AlSBr (R3m) | evGW0@PBEsol | theoretical bandgap 4.65 eV
TiCr2B4 (Immm) | r2SCAN | theoretical bandgap 0.00 eV